{"formula": "fluorinated m-HfO2(-111) slab with 18.3 F atoms per nm² of surface", "case": "surface Hf atom (bonded to 4 F and O, and to 2 N of the adsorbate; 0.4 Å above the adsorbate-free surface's top heavy atom) beside intact adsorbed Ta(NMe2)5, adsorption density 0.76 nm⁻²", "xc": "r2SCAN ΔSCF on r2SCAN+rVV10 geometries", "remark": "its lab check passed, but had no case like this; the surface is metastable, as it has a lower form; a bond of the surface opens; less sure for a transition metal in a compound", "Hf 4f7/2 chemical shift referenced to the substrate's own Hf 4f7/2 line [eV]": 0.75, "Hf 4f7/2 CLS in the initial-state approximation, relative to the substrate peak [eV]": 0.47, "final-state contribution to the Hf 4f7/2 core-level shift relative to the substrate peak [eV]": 0.28}